Crystal	Symmetry	Theory	Excess enthalpy over a mechanical mixture of Pmm2 In₄P₂AsSb and Pmm2 Al₄P₂AsSb [meV/atom]
Al₂In₂P₂AsSb	Pmm2	BLYP	22.25